formula	symmetry	method	remark	formation enthalpy [eV per atom]	experiment
BaAl2HfO6	P4/mmm	GGA-PBEsol	-	-2.98	-
Gd2Cu2Ga	Cmce	PBE+U	-	-0.34	-
Mg2HfSiO6	R3	SevenNet-0 (machine-learned potential)	-	-2.92	-
TaSbO5	P2/m	MACE-MPA-0 (machine-learned potential)	-	-2.20	-
Zn4SeTe3	R3m	GGA-PBEsol	-	-0.45	-
ordered W0.25Mo0.75Se0.5Te1.5	Imm2	r²SCAN+rVV10	doubtful: it includes the strain energy of another functional's geometry	-0.33	-
Ba3Zr3In2N2	P-4m2	GGA-PBEsol	-	-0.41	-
ordered PbZr0.5Ti0.5O3	P4mm	GGA-PBE	doubtful: it includes the strain energy of another functional's geometry	-2.38	-
Sn2GeN4	P21/m	r2SCAN meta-GGA	-	0.12	-
Sr2Pt5Cd5	P-6m2	SCAN	doubtful: it includes the strain energy of another functional's geometry	-0.53	-
MoNbCo6	P4/mmm	DFT-LDA	doubtful: it includes the strain energy of another functional's geometry	-0.19	-
Pb4C3Ge	P-4m2	PET-OMat-S (machine-learned potential)	-	1.20	-
ZrSiO4 (zirconium(IV) silicate)	I41/amd	GGA-PBE	-	-3.09	formation enthalpy -2033.4 kJ/mol (zircon, 298 K)
rhombohedral silver bismuth diselenide	-	GGA-PBEsol	-	-0.26	AgBiSe2 (P-3m1): formation enthalpy -94.1 kJ/mol (298 K, EMF)
Cd3Mg2S5	R3m	GGA-PBE	-	-0.95	-
Mn2CoNiGe2	P-6m2	r2SCAN meta-GGA	doubtful: it includes the strain energy of another functional's geometry	-0.22	-